Ca8AgAu3 [P422] by PET-MAD-S 1.6 (machine-learned potential) → compression modulus 35 GPa
tetragonal AuZn5Pt2 [I4/mmm] by GGA-PBEsol → longitudinal sound velocity vl (polycrystalline) 3.895 km s⁻¹, polycrystalline transverse sound velocity 1.737 km s⁻¹, Debye temperature from elastic wave velocities 239.8 K